Simulation summary

aqueous-phase oxidation by the ClO⁻ anion of the Si–H bond in SiGe modeled as a SiH(GeH₃)₂–H cluster, 3 further explicit waters, etchant at 1 mol/L, multistep oxidation by r2SCAN-D4/SMD//B3LYP-D4 (remark: this method missed its lab check; only the oxidant's O transfer was searched, and its Cl transfer may be much faster) => Gibbs energy barrier at 25 °C (largest rise from the reactants or any minimum reached first) 46.0 kJ/mol, log10 of the Eyring rate per bond in s⁻¹ (25 °C, 1 mol/L of etchant) 4.7
SiO2 on Si0.75Ge0.25(110) strained to Si, Si dangling bond (backed by three Si, a centre of the Pb family) near the interface, 0.7 Å into the Si0.75Ge0.25 from interface 2, total charge 0, reaction: Si-H + H2O → Si-OH + H2 by r2SCAN+rVV10 (remark: one path at one site in one model; the bonds that change differ from those named; not checked against measurements) => energy of the transition state relative to the neutral passivated site alone and H2O in the gas 1.49 eV
the reaction Ta(CH3O)5(NH)* → Ta(CH3O)4(NH)* + CH3O* on N-terminated ε-TaN(10-11) by harmonic transition-state theory on r2SCAN+rVV10//rev-vdW-DF2 (remark: the same calculation in rev-vdW-DF2 missed its lab check on barriers) => log10 of the forward rate constant in s⁻¹ (200 °C) 11.6, log10 of the forward rate constant in s⁻¹ (300 °C) 11.8, log10 of the forward rate constant in s⁻¹ (400 °C) 11.9, log10 of the backward rate constant in s⁻¹ (300 °C, per site at unit coverages) -0.5
NiCl₂(101̄4) surface with one added formula unit of NiCl₂, reaction Ni(DME)* + 2 Cl* → NiCl2(DME)(g) (DME = 1,2-dimethoxyethane) at the added Ni atom (originally bonded to 4 Cl), 1.44 nm² cell by r2SCAN+rVV10 (remark: not checked against measurements) => desorption energy of the etch product 1.74 eV
hydroxylated monoclinic HfO2(-111), with 2.3 terminal OH and 2.3 bridging OH per nm², band of the W-F stretch of F bonded to Hf and W (mixed with the Hf-F stretch of F bonded to Hf and W; skeletal bend at W bonded to five F and two O; one mode per cell) at the reacting site after the step O-H* + WF6 → O-WF5* + HF, 1.3 nm² cell by rev-vdW-DF2 (remark: such values missed their lab check in r2SCAN+rVV10; other bonds also changed, which the equation doesn't show; the product may have lower forms) => harmonic wavenumber 385 cm-1
an O vacancy near the interface of amorphous HfO2 on amorphous Al2O3, 1.9 Å into the amorphous Al2O3 from interface 1, at a site bonded to 3 Al by hybrid DFT (HSE06) (remark: one site in one model; a metastable level; not converged with the cell's size; a lower structure may be missing; this method missed its lab check; includes rebonding) => vertical level above valence band of amorphous HfO2 (charge +1 to +2) 1.18 eV, relaxation energy after the vertical transition (charge +1 to +2) 3.14 eV, mass-weighted displacement ΔQ between the charge states (+2/+1) 12.8 amu^½ Å
P on a Si site at the Si-terminated NiSi₂(111)/N-terminated TiN(111) coincidence interface, substituting for Si 2.0 Å from the interface plane, one solute atom per 0.88 nm², matched at 7:12 surface cells, rotated by 10.9°, TiN strained by -2.8% and -2.8% by DFT (r2SCAN) (remark: not checked against measurements; an idealized interface, with no sites tried inside the TiN) => segregation energy from a substitutional site in bulk NiSi2 (negative if bound) -0.87 eV
2H-MoS₂, C-Se pair (C_S–Se_S), 2H polytype, at the measured lattice, charge 0, C3v symmetry, local vibrational mode: the highest of 3, 2-fold degenerate by DFT-PBEsol => harmonic wavenumber 627 cm-1
GaAl3P4 in P-43m, Mg on Al's site, an ordered alloy by DD-RSH-CAM (remark: a further charge may be stable; this method missed its lab check) => highest stable charge 0.00 e, lowest stable charge -1 e
clean Cu₂O(111) slab, surface Cu atom (bonded to O; 2.8 Å below the adsorbate-free surface's top heavy atom) beside reacted Si2Cl6 (split into Cl4Si2 (on Cu and O) and 2 × Cl (on Cu)), coverage 0.81 per nm² by PBEsol ΔSCF on r2SCAN+rVV10 geometries (remark: its lab check passed, but had no case like this; another termination may be more stable; the surface is metastable, as it has a lower form; its calibration, in a metal, may not carry over; other products may be lower; less sure, as electrons probably drifted into a level that the hole pulls down; less sure for a transition metal in a compound) => core-level Cu 2p3/2 binding energy (from the vacuum level of the adsorbate-free surface, calibrated to one measured line) 937.27 eV
gallium zinc oxide (amorphous, 2 Ga per 1 Zn), Ga atom (bonded to 5 O; to 4 O without the defect; 2.43 Å from the defect) at interstitial H (charge +1; as a hydroxyl; nearest metals Ga at 2.4 Å, Zn at 2.5 Å, Zn at 2.6 Å, Ga at 2.7 Å and Ga at 3.0 Å) by HSE06 on r2SCAN geometries (remark: such values missed their lab check; a learned potential made the glass; includes a lasting rearrangement of the glass) => quadrupole coupling C_Q of ⁷¹Ga 26.6 MHz
hydroxylated wurtzite ZnO(10-10), with 3.0 terminal OH, 3.0 bridging OH and 3.0 H2O per nm², Al atom (in C2H6Al; bonded to 2 C, and to 2 O of the surface) of the adsorbed product of the step O-H* + AlMe3 → O-AlMe2* + CH4, coverage 0.75 per nm² by r2SCAN ΔSCF on r2SCAN+rVV10 geometries (remark: not checked against measurements; the product may have lower forms) => core-level Al 2p3/2 binding-energy shift (relative to Al bonded to 3 C in gaseous AlMe3) -1.72 eV, initial-state part of the Al 2p3/2 shift (relative to Al bonded to 3 C in gaseous AlMe3) -0.67 eV, final-state (screening) part of the Al 2p3/2 shift (relative to Al bonded to 3 C in gaseous AlMe3) -1.05 eV